First-principles data

We ran PBE+SOC on hcp iridium [P6₃/mmc] (remark: doubtful: it includes the strain energy of another functional's geometry) and found that its structural energy difference ΔE relative to the fcc phase is 71.92 meV per atom. We ran DFT-PBE on Pt [Im-3m] (remark: doubtful: it includes the strain energy of another functional's geometry) and found that its structural energy difference ΔE relative to the fcc phase is 120.6 meV per atom. When Ni (nickel) [P6₃/mmc] (initial space group P63/mmc) is calculated with EAM (force field), the structural energy difference ΔE relative to the fcc phase is 10.59 meV per atom. When hcp elemental silver is calculated with PET-OMat-S (machine-learned potential), the structural energy difference ΔE relative to the fcc phase is -0.38 meV per atom. When Al [Im-3m] is calculated with DFT-PBEsol (remark: doubtful), the structural energy difference ΔE relative to the fcc phase is 108.4 meV per atom. When Pd [Cmcm] is calculated with MEAM (force field), the structural energy difference ΔE relative to the fcc phase is 190.5 meV per atom.